Simulation summary

* GaSb (gallium antimonide) in P4/mmm, (1 1 0) slab, 11.6 Å film: PBE work function φ 4.3 eV; vs experiment: GaSb (F-43m): work function = 4.76 eV (single crystal, (110) face, p-type)
* YS (yttrium sulfide), (001) film, about 11 Å thick: LDA DOS within ~0.2 eV of E_F 0.516 states/eV per atom
* Sb4SeTe5 in P-1, neutral missing Te atom (v_{Te}) (site 3 of 3), 30-atom cell, from the pure elements: PBE+D3(BJ) defect formation energy 1.8 eV
* InAl3N4 (indium aluminum nitride) in P3m1, neutral missing N atom (v_{N}) (site 2 of 4), 32-atom cell, from the pure elements: PBE+D3(BJ) (remark: doubtful: it includes the strain energy of another functional's geometry) defect formation energy 4.7 eV
* In3P2As (11-20) in P3m1, 4.3 Å film: r2SCAN ionisation energy 5.5 eV
* Pd2GeSi (0 1 0) in Pmc21, 6.3 Å film: r2SCAN work function φ 4.3 eV
* Ga2AlAs3 (gallium aluminum arsenide) in Imm2, (0 1 0) slab, 18.3 Å film: PBE specific surface energy 0.6 J m⁻²
* PtNiSi2 (platinum nickel silicide) in Pmn21, (1 0 0) slab, 5.2 Å film: PBE work function φ 4.7 eV
* HfZrSi2 (hafnium zirconium silicide) in Pmc21, (0 1 0) slab, 5.3 Å film: PBE DOS within ~0.2 eV of E_F 1.050 states/eV per atom
* intermetallic Ga2AlBi3 (1 0 0) in I-4m2, 6.7 Å film: PBEsol work function φ 4.4 eV
* Li2NbSbO6 in R3, Pb on the Li site (Pb_{Li}) (6-fold site), 1 in 8: PBEsol theoretical maximum bandgap in the neighbourhood of the Fermi energy 1.442 eV, theoretical occupied-unoccupied gap 0.000 eV
* γ-TaNO (0 0 1), 19.2 Å film: PET-MAD-S 1.6+D3(BJ) (machine-learned potential) specific surface energy 1.4 J m⁻²
* Ni (1 1 0) in Fm-3m, 11.2 Å film: PBE specific surface energy 2.3 J m⁻²; vs experiment: Ni (Fm-3m): mean surface energy = 2.28 J/m²
* Ta4V in Fmmm, (010) surface, 6.9 Å film: PBE (remark: doubtful: it includes the strain energy of another functional's geometry) specific surface energy 2.5 J m⁻²
* intermetallic AgCu (11-20) in P3m1, 4.1 Å film: PBEsol DOS within ~0.2 eV of E_F 0.283 states/eV per atom
* Si2CGe in P3m1, Sb on the Ge site (Sb_{Ge}), 1 in 9: r²SCAN+SOC DOS within ~0.4 eV of E_F 0.192 states/eV per atom